Computed values

orthorhombic Ga2GeO5 (space group Pnnm) by r²SCAN => heat of formation -2.0 eV atom⁻¹
monoclinic Pt2Sc2O7 (space group C2/c) by r²SCAN => heat of formation -2.1 eV atom⁻¹
CuMg23Cd7GaO32 (space group Cm) by r²SCANh => heat of formation -2.4 eV atom⁻¹
rhombohedral Li2Zr3Ta2C4N2 (space group R-3m) by r²SCAN => heat of formation -1.0 eV atom⁻¹
orthorhombic Hf11Au6N6 (space group Pmmn) by r²SCAN => heat of formation -1.3 eV atom⁻¹
Zr3In2N2 (space group R-3m) by r²SCAN => heat of formation -1.2 eV atom⁻¹
trigonal BaLa11 (space group P-3m1) by r²SCAN+rVV10 => heat of formation 0.0 eV atom⁻¹
cubic K4Ge3Si16B4 (space group P-43n) by r²SCAN => heat of formation -0.1 eV atom⁻¹